At the DFT (PBE) level, Al3InSb4 in P-43m shows a volume of 32.0 Å³ per atom.